RPBE gives a single Sn adatom at a close-packed step of Pt(100) (remark: the same calculation in r2SCAN+rVV10 missed its lab check on barriers) an upper-terrace diffusion barrier (hopping) of 0.704 eV, an activation energy for adatom hopping along the foot of the step of 0.414 eV, a downhill hopping barrier across the step, from the upper edge of 0.787 eV, an ES barrier for descent by hopping, E_saddle(step) − E_saddle(terrace) of 0.185 eV, an exchange barrier for interlayer transport down the step, measured from the upper-edge site of 0.899 eV and a saddle-point energy for step descent by exchange relative to the terrace-diffusion saddle point of 0.298 eV.

DFT (PBEsol) predicts that a single Sb adatom at a B step (with a triangular microfacet) of Al(111) (remark: the same calculation in r2SCAN+rVV10 missed its lab check on barriers) has an upper-terrace diffusion barrier (hopping) of 0.185 eV, an activation energy for adatom hopping along the foot of the step of 0.563 eV, a downhill hopping barrier across the step, from the upper edge of 0.437 eV and an ES barrier for descent by hopping, E_saddle(step) − E_saddle(terrace) of 0.105 eV.

DFT (PBEsol) predicts that a single Ir adatom at a B-type step on Ir(111) with Co in every other edge site (remark: the same calculation in r2SCAN+rVV10 missed its lab check on barriers; the adatom is metastable, as it's lower once it enters or rearranges the surface; the added element's arrangement is assumed) has an upper-terrace diffusion barrier (hopping) of 0.407 eV, an activation energy for adatom hopping along the foot of the step of 0.797 eV, a downhill hopping barrier across the step, from the upper edge of 0.640 eV, an ES barrier for descent by hopping, E_saddle(step) − E_saddle(terrace) of 0.014 eV, an exchange barrier for interlayer transport down the step, measured from the upper-edge site of 0.259 eV and a saddle-point energy for step descent by exchange relative to the terrace-diffusion saddle point of -0.368 eV.

RPBE gives a single zinc adatom at an A-type step, with its square microfacet, on Rh(111) (remark: the same calculation in r2SCAN+rVV10 missed its lab check on barriers) an upper-terrace diffusion barrier (hopping) of 0.089 eV, an activation energy for adatom hopping along the foot of the step of 0.398 eV, a downhill hopping barrier across the step, from the upper edge of 0.184 eV, an ES barrier for descent by hopping, E_saddle(step) − E_saddle(terrace) of 0.119 eV, an exchange barrier for interlayer transport down the step, measured from the upper-edge site of 0.717 eV and a saddle-point energy for step descent by exchange relative to the terrace-diffusion saddle point of 0.652 eV.

RPBE predicts that a single Sb adatom at a close-packed step of Nb(110) (remark: the same calculation in r2SCAN+rVV10 missed its lab check on barriers; the slab's magnetism may be an artefact) has an upper-terrace diffusion barrier (hopping) of 0.311 eV, an activation energy for adatom hopping along the foot of the step of 0.534 eV, a downhill hopping barrier across the step, from the upper edge of 0.973 eV, an ES barrier for descent by hopping, E_saddle(step) − E_saddle(terrace) of 0.671 eV, an exchange barrier for interlayer transport down the step, measured from the upper-edge site of 0.716 eV and a saddle-point energy for step descent by exchange relative to the terrace-diffusion saddle point of 0.414 eV.

r²SCAN+rVV10 predicts that a lone Ti adatom on stepped Ag(111) at the B step (triangular microfacet) (remark: this method missed its lab check on barriers; the adatom is metastable, as it's lower once it enters or rearranges the surface) has an upper-terrace diffusion barrier (hopping) of 0.004 eV, an activation energy for adatom hopping along the foot of the step of 0.248 eV, a downhill hopping barrier across the step, from the upper edge of 0.585 eV, an ES barrier for descent by hopping, E_saddle(step) − E_saddle(terrace) of 0.581 eV, an exchange barrier for interlayer transport down the step, measured from the upper-edge site of 0.060 eV and a saddle-point energy for step descent by exchange relative to the terrace-diffusion saddle point of 0.056 eV.

RPBE gives a single Mg adatom at a close-packed step of Ni(100) (remark: the same calculation in r2SCAN+rVV10 missed its lab check on barriers) an upper-terrace diffusion barrier (hopping) of 0.327 eV, an activation energy for adatom hopping along the foot of the step of 0.195 eV, a downhill hopping barrier across the step, from the upper edge of 0.601 eV, an ES barrier for descent by hopping, E_saddle(step) − E_saddle(terrace) of 0.331 eV, an exchange barrier for interlayer transport down the step, measured from the upper-edge site of 0.907 eV and a saddle-point energy for step descent by exchange relative to the terrace-diffusion saddle point of 0.638 eV.

r²SCAN+rVV10 predicts that a single Hf adatom at a close-packed step of Ta(110) (remark: this method missed its lab check on barriers; the program warned about an electronic state; the slab's magnetism may be an artefact) has an upper-terrace diffusion barrier (hopping) of 0.330 eV, an activation energy for adatom hopping along the foot of the step of 0.373 eV, a downhill hopping barrier across the step, from the upper edge of 1.661 eV and an exchange barrier for interlayer transport down the step, measured from the upper-edge site of 0.513 eV.

DFT (PBEsol) gives a single molybdenum adatom at an A-type step, with its square microfacet, on Pd(111) (remark: the same calculation in r2SCAN+rVV10 missed its lab check on barriers; the adatom is metastable, as it's lower once it enters or rearranges the surface; functionals disagree on its spin) an upper-terrace diffusion barrier (hopping) of 0.058 eV, an activation energy for adatom hopping along the foot of the step of 0.883 eV, a downhill hopping barrier across the step, from the upper edge of 1.259 eV, an ES barrier for descent by hopping, E_saddle(step) − E_saddle(terrace) of 1.202 eV, an exchange barrier for interlayer transport down the step, measured from the upper-edge site of 0.296 eV and a saddle-point energy for step descent by exchange relative to the terrace-diffusion saddle point of 0.239 eV.

r²SCAN+rVV10 predicts that a single In adatom at a B step (with a triangular microfacet) of Hf(0001) (remark: this method missed its lab check on barriers; the slab's magnetism may be an artefact) has an upper-terrace diffusion barrier (hopping) of 0.209 eV, an activation energy for adatom hopping along the foot of the step of 0.400 eV, a downhill hopping barrier across the step, from the upper edge of 0.806 eV, an ES barrier for descent by hopping, E_saddle(step) − E_saddle(terrace) of 0.637 eV, an exchange barrier for interlayer transport down the step, measured from the upper-edge site of 0.346 eV and a saddle-point energy for step descent by exchange relative to the terrace-diffusion saddle point of 0.178 eV.